* Fe₅Si (space group P3̄m1, trigonal): r2SCAN meta-GGA absorption of a small sphere in water (400 to 700 nm) 17 μm²/μm³, absorption of a small sphere in water (700 to 1350 nm) 4.9 μm²/μm³
* Hf5AgSn3 (space group P63/mcm): r2SCAN meta-GGA reflectance (450 nm) 46 %, reflectance (550 nm) 48 %, reflectance (633 nm) 51 %, reflectance (650 nm) 52 %